Simulation summary

DFT-PBE run on InGaAl2Sb4 (space group P-4m2), -2% uniaxial strain parallel to [110] (remark: doubtful: the gap is so narrow that the bands may be inverted) finished: hole mass (harmonic mean over directions) = 0.051 m_e
PET-OMat-S (machine-learned potential) run on HfAlTaN3 (space group P3m1) finished: bulk modulus = 259 GPa